Simulation summary

When Nb at the Σ17 (530)[001] symmetric tilt boundary in bcc Mo (one solute atom per 0.87 nm²) is calculated with r2SCAN (remark: this method missed its lab check), the E_seg at the most favorable segregation site, relative to a substitutional site in bulk Mo (negative if bound) is -0.21 eV.